First-principles data

[r²SCAN] Li4Ag4Se3S (Cm): heat of formation = -0.77 eV per atom
[r²SCAN] In2AlYF8 (P-1, no. 2) (remark: doubtful): harmonic average of the effective mass of holes over crystal directions = 1.097 m0